Computed values

formula, space group, method, result
K2MgCl4, I4/mmm, r²SCAN+rVV10, valence-band hole effective mass within the ab plane 4.3 m0; hole eff. mass (c direction) 1.8 m0
TcIBr3, Cc, r²SCAN+rVV10, "effective mass of holes at 3° to the a-axis 3.4 m0; effective mass of holes at 3° to the ab-plane normal 6.8 m0; b-axis hole mass m_h,b 7.5 m0"
NaAuO, I4/mmm, r2SCAN, valence-band hole effective mass within the ab plane 2.2 m0; hole eff. mass (c direction) 1.6 m0
RbNiThS3, Cmcm, r²SCAN+rVV10, m_h* (∥ a) 2.4 m0; hole eff. mass (c direction) 3.2 m0
GdSbI6, C2, r²SCAN+rVV10, "effective mass of holes at 5° to the bc-plane normal 0.83 m0; m* of holes at 5° from the c-axis 1.6 m0; b-axis hole mass m_h,b 2.0 m0"
K3LiCr2Cl9, P-3m1, r²SCAN+U, valence-band hole effective mass within the ab plane 2.7 m0; hole eff. mass (c direction) 2.9 m0
La2Mn3Sb3O14, C2/m, r²SCAN+U, "effective mass of holes at 14° to the bc-plane normal 1.4 m0; b-axis hole mass m_h,b 3.4 m0; m* of holes at 14° from the c-axis 8.2 m0"
La3CuO6, P2/m, r2SCAN, "b-axis hole mass m_h,b 1.6 m0; effective mass of holes at 29° to the a-axis 2.5 m0; effective mass of holes at 29° to the ab-plane normal 5.8 m0"
Tl3DyAc2Te6, C2/m, r²SCAN+rVV10, effective mass of holes at 8° to the ab-plane normal 0.24 m0; hole mass m_h (⊥ to that direction) 0.30 m0
C19H14O3, P-1, r²SCAN+rVV10, effective mass of holes at 19° to the a-axis 2.4 m0; hole effective mass at 7° from the b axis 4.7 m0; hole effective mass m_h* normal to the (001) plane 39 m0
In2NpBr8, C2/m, r²SCAN+rVV10, "effective mass of holes at 9° to the ab-plane normal 1.2 m0; b-axis hole mass m_h,b 3.2 m0; effective mass of holes at 9° to the a-axis 14 m0"
TbSeI, Pmmn, r²SCAN+rVV10, "b-axis hole mass m_h,b 0.73 m0; m_h* (∥ a) 0.94 m0; hole eff. mass (c direction) 0.97 m0"
K2CdPu3O12, P2/c, r2SCAN, effective mass of holes at 21° to the bc-plane normal 20 m0
Mn3NbO8, Cc, r²SCAN+U, "b-axis hole mass m_h,b 4.8 m0; effective mass of holes at 6° to the a-axis 8.2 m0; effective mass of holes at 6° to the ab-plane normal 31 m0"
Cd4SeF6, R-3m, r2SCAN, valence-band hole effective mass within the ab plane 0.85 m0
LiPbMnO4, Imma, r²SCAN+U, "hole eff. mass (c direction) 1.6 m0; m_h* (∥ a) 2.5 m0; b-axis hole mass m_h,b 5.3 m0"